DFT results

Q: What does DFT (r2SCAN) give for a Ti dopant on a Ge site in GeCu2O4 in C2/c, No. 15 (site fraction 1/4)?
A: The substitution energy is -4.33 eV.

Task: estimate the hybrid DFT (HSE06) result for a neutral interstitial N atom in Zn2Mg2Sr in I4/mmm, No. 139 (25-atom host supercell).
Answer: density of states within about 0.4 eV of the Fermi level 0.486 states/eV per atom

Task: estimate the SCAN+rVV10 result for a neutral S vacancy (site 3 of 4) in ZrTi2SnS8 in P2/m (24-atom cell, from the pure elements) (remark: doubtful: it includes the strain energy of another functional's geometry).
Answer: formation energy 1.98 eV

Q: What does DFT-PBEsol give for a (10-10)-oriented film of Co3Hf2Ge (approximately 9 Å thick, indexed in the unit cell of the ordered structure)?
A: The work function is 4.11 eV.